DFT results

zinc titanium nitride in P4̄m2, #115
functional: r2SCAN meta-GGA
remark: the crystal is unstable
energy released on O₂ uptake: 6.10 eV per molecule

LiMnP in R-3m
functional: HSE06 hybrid DFT
calculated smallest valence-to-conduction band separation at the same k-point: 1.79 eV

CaCuN (103) surface in P4₂/mmc, #131
functional: r2SCAN meta-GGA
remark: may be polar
E_surf: 1.36 J/m^2

Cs3Ag3Bi2 in Cmce
functional: r2SCAN meta-GGA
remark: with spin-orbit coupling
E_hull (compound itself excluded from the hull): 58 meV atom⁻¹

Al₃Si in Pmma, #51
functional: r2SCAN meta-GGA
cell volume per atom: 17.0 Å^3/atom

yttrium zirconate (001) surface in P1̄, #2
functional: r2SCAN meta-GGA
E_surf: 0.87 J/m^2

LaPa₃O₄ in Pm3̄m, #221
functional: r2SCAN meta-GGA
heat of formation: -2.68 eV/atom

CoGa₂VTe₆ in P3̄m1, #164
functional: HSE06+D3
remark: the magnetic order is undecided
net magnetization: 0.29 Bohr magnetons per atom

LiAlMo₄O₈ in Pmc2₁, #26
functional: r2SCAN+U
net magnetization: 0.00 Bohr magnetons per atom

Sr2C3 in C2/m
functional: HSE06 hybrid DFT
calculated band-gap energy: 1.63 eV

MnTiN in P4/mmm
functional: r2SCAN meta-GGA
crystal density: 5.70 g cm⁻³
E_hull (compound itself excluded from the hull): 63 meV atom⁻¹
E_coh: 5.47 eV/atom
electronic DOS g(EF): 0.37 per eV per atom

Fe2AgGe in P-3
functional: r2SCAN meta-GGA
remark: the magnetic order is undecided
max. atomic moment: 2.67 μ_B
net magnetization: 0.99 T
magnitude of the spin polarisation of the Fermi-level density of states: 6 %
energy of the lowest non-ferromagnetic order relative to the ferromagnetic state: 2 meV per magnetic atom